Q: What does r2SCAN+U give for monoclinic Cu₂Ti₅O₁₂ [P2₁/c]?
A: The net spin moment is 0.00 Bohr magnetons per atom.

Q: What does r2SCAN give for triclinic InW₃O₆ [P1̄]?
A: The density is 8.54 g cm⁻³, the signed distance to the hull of all other phases (positive above) is 166 meV/atom, the cohesive energy Ec is 6.06 eV atom⁻¹ and the DOS at EF is 0.16 per eV per atom.

Task: estimate the HSE06 result for CaUO4 [R-3m].
Answer: net spin moment 0.00 Bohr magnetons per atom

Q: What does r2SCAN give for the (011̄3) facet of trigonal SrZr₂CN₂ [P3̄m1]?
A: The work function φ is 2.23 eV.

Q: What does r2SCAN give for trigonal CaY₃Si₈CN₁₃ [P3]?
A: The G is 107 GPa and the E is 267 GPa.

Task: estimate the r2SCAN0 result for AlF3 [Pm-3m].
Answer: net spin moment 0.00 Bohr magnetons per atom

Q: What does r2SCAN+rVV10 give for tetragonal Bi₆O₈Se [P4/mmm]?
A: The formation energy from the elements is -1.18 eV atom⁻¹.

Task: estimate the r2SCAN+rVV10 result for Ta3SbSe6 [P6322].
Answer: density 8.37 g cm⁻³, signed distance to the hull of all other phases (positive above) 94 meV/atom, cohesive energy Ec 5.15 eV atom⁻¹ and DOS at EF 0.06 per eV per atom

Task: estimate the r2SCAN result for rhombohedral Y₆IrO₁₂ [R3̄].
Answer: G 72 GPa and E 186 GPa

Task: estimate the r2SCAN result for TaMo5HTe8 [P-1].
Answer: G 18 GPa and E 45 GPa

Q: What does r2SCAN give for triclinic Cs₂La₄Y₂Ge₅Se₇ [P1]?
A: The incompressibility is 34 GPa.

Q: What does r2SCAN+rVV10 give for tetragonal Cu₄Te₂SeS [I4̄2m]?
A: The G is 15 GPa and the E is 41 GPa.

Task: estimate the r2SCAN result for triclinic Sc₈In₂₃MoS₄₇Cl [P1].
Answer: formation energy from the elements -1.08 eV atom⁻¹

Q: What does r2SCAN give for the (112̄0) facet of B35 CoSn?
A: The work function φ is 4.09 eV.

Q: What does DD-RSH-CAM with spin-orbit coupling give for Zn2AlSbSe2 [Imm2]?
A: The calculated smallest vertical gap relative to the band gap Eg, both from DD-RSH-CAM is 0.00 eV.

Task: estimate the r2SCAN result for orthorhombic Ca₂Sc₂O₅ [Pnma].
Answer: formation energy from the elements -3.52 eV atom⁻¹

Q: What does r2SCAN give for VNi12AuZn2 [I4/mmm]?
A: The net spin moment is 0.26 Bohr magnetons per atom.

Task: estimate the r2SCAN result for a dilute Cu solute in HfZr4N [C2/c].
Answer: Cu solution enthalpy 0.79 eV, enthalpy of solution of Cu at saturation 1.39 eV, Cu impurity relaxation volume Ω_rel -8.3 Å3 and solution enthalpy difference (at saturation minus from the element) 0.60 eV

Q: What does r2SCAN+rVV10 give for triclinic K₅LiIn₂NHS₅ [P1]?
A: The stabilisation energy of the self-trapped hole relative to the delocalised hole is 0.78 eV and the hole polaron level above the VBM is 1.68 eV.

Task: estimate the r2SCAN result for tetragonal Ba₂Pt [P4₂/mnm].
Answer: G 11 GPa and E 29 GPa

Task: estimate the r2SCAN result for orthorhombic RhIrGe₂ [Pmn2₁].
Answer: atomic volume 15.4 Å^3/atom

Task: estimate the r2SCAN result for Ti5AlSb3 [P63/mcm].
Answer: density 6.51 g cm⁻³, signed distance to the hull of all other phases (positive above) 0 meV/atom, cohesive energy Ec 4.41 eV atom⁻¹ and DOS at EF 0.59 per eV per atom

Task: estimate the r2SCAN result for LaTa7O19 [P-6c2].
Answer: G 36 GPa and E 102 GPa

Q: What does PBEsol give for tetragonal indium(III) phosphide (InP) [P4₂/mnm]?
A: The formation energy from the elements is -0.14 eV atom⁻¹.
When InP (F-43m) is measured, the formation enthalpy is -88.7 kJ/mol, or -0.46 eV/atom (298 K).